Calculated properties

Ti2CuAl5 (space group P4/mmm) / r²SCAN / net magnetic moment 0.00 μB/atom
RuB (space group P-6m2) / r²SCAN / net magnetic moment 0.00 μB/atom
YSbTe2 (space group P4/mmm) / r2SCAN+D4 / net magnetic moment 0.00 μB/atom
barium hydride chloride (BaHCl) (space group P4/nmm, no. 129) / r²SCAN / net magnetic moment 0.00 μB/atom
C1 N1 Nb2 (space group R-3m, no. 166) / r²SCAN / net magnetic moment 0.00 μB/atom
intermetallic Ca2In (space group Pnma, no. 62) / r²SCAN / net magnetic moment 0.00 μB/atom
titanium tantalum hydride TiTaH4 (space group I41/amd, no. 141) / r²SCAN / net magnetic moment 0.00 μB/atom
Bi2 S1 Te2 (space group C2/m, no. 12) / r2SCAN+rVV10 / net magnetic moment 0.00 μB/atom
Ba3 Cl1 In1 S4 (space group I4/mcm, no. 140) / r2SCAN+rVV10 / net magnetic moment 0.00 μB/atom
perovskite-type CeRh3B / r²SCAN (remark: the magnetic order is undecided) / net magnetic moment 0.04 μB/atom
PdBe4Zn (space group P63mc) / r²SCAN / net magnetic moment 0.00 μB/atom
wurtzite lanthanum mononitride (space group P63mc, no. 186) / r²SCAN / net magnetic moment 0.00 μB/atom
ZnGe2Se3 (space group P3m1) / r2SCAN+rVV10 / net magnetic moment 0.00 μB/atom
In3NbS2 (space group P-6m2) / rev-vdW-DF2 / net magnetic moment 0.00 μB/atom
potassium silver sulfide K2Ag6S7 (space group P3, no. 143) / r²SCAN / net magnetic moment 0.00 μB/atom
ordered SbI1.5Cl1.5 (space group R3, no. 146) / r2SCAN+rVV10 / net magnetic moment 0.00 μB/atom
Cs1 Ge1 La1 Te4 (space group P21, no. 4) / r²SCAN / net magnetic moment 0.00 μB/atom
CaFe2O4-type BaLa2O4 / r²SCAN / net magnetic moment 0.00 μB/atom
Ca2 O10 Rb1 Sb3 (space group P4/mmm, no. 123) / HSE06 / net magnetic moment 0.00 μB/atom
Br3 Sb1 Zn3 (space group Pmm2, no. 25) / r2SCAN+rVV10 / net magnetic moment 0.00 μB/atom
CaRhSi3 (space group I4mm) / r²SCAN / net magnetic moment 0.00 μB/atom
rubidium lithium hafnium fluoride RbLiHfF6 (space group Pnma, no. 62) / r²SCAN / net magnetic moment 0.00 μB/atom
B1 H2 P1 (space group P3m1, no. 156) / r2SCAN+rVV10 / net magnetic moment 0.00 μB/atom
rubidium silver sulfide RbAgS (space group Cmcm, no. 63) / r2SCAN+rVV10 / net magnetic moment 0.00 μB/atom
RbReO4 (space group I-4) / r²SCAN / net magnetic moment 0.00 μB/atom
lithium strontium nitride LiSrN (space group Pnma, no. 62) / r2SCAN+rVV10 / net magnetic moment 0.00 μB/atom
intermetallic LiTi2Al3 (space group Cmmm, no. 65) / r²SCAN (remark: the magnetic order is undecided) / net magnetic moment 0.00 μB/atom
TiCrB4 (space group Immm) / r²SCAN / net magnetic moment 0.31 μB/atom
Sn2Sb12P7 (space group P-3) / PBEsol / net magnetic moment 0.00 μB/atom
BaY2ZnO5 (space group Pnma) / r²SCAN / net magnetic moment 0.00 μB/atom
calcium zinc arsenide CaZnAs4 (space group I41/a, no. 88) / r²SCAN / net magnetic moment 0.00 μB/atom
Bi2Ti3Sb2O12 (space group R3) / r²SCAN / net magnetic moment 0.00 μB/atom